C3H3N3S3 (P-1, triclinic), pressurized to 2 GPa; r2SCAN+D3(BJ); lowest q = 0 optical phonon frequency ν_opt (minus sign if imaginary) 24.93 1/cm
W3MoCu2Co10 (P4/mmm, tetragonal); PET-OMat-S (machine-learned potential); lowest q = 0 optical phonon frequency ν_opt (minus sign if imaginary) 66.62 1/cm
RePd5Pb (P4/mmm, tetragonal); PET-OMat-S (machine-learned potential); lowest q = 0 optical phonon frequency ν_opt (minus sign if imaginary) 67.91 1/cm
LuCr2AlO6 (R3, rhombohedral); MACE-MPA-0+D3(BJ) (machine-learned potential); lowest q = 0 optical phonon frequency ν_opt (minus sign if imaginary) 159.1 1/cm
CuSbTe3 (Cmc21, orthorhombic); DFT-PBEsol; lowest q = 0 optical phonon frequency ν_opt (minus sign if imaginary) 14.73 1/cm
VRu8 (I4/mmm, tetragonal); DFT-PBEsol; lowest q = 0 optical phonon frequency ν_opt (minus sign if imaginary) 124.0 1/cm
Ca8Bi3PO2 (Amm2); MACE-MPA-0 (machine-learned potential); lowest q = 0 optical phonon frequency ν_opt (minus sign if imaginary) 22.14 1/cm
La2RhPt3Pb4 (P-4m2, tetragonal); PET-OMAD-S (machine-learned potential); lowest q = 0 optical phonon frequency ν_opt (minus sign if imaginary) -40.37 1/cm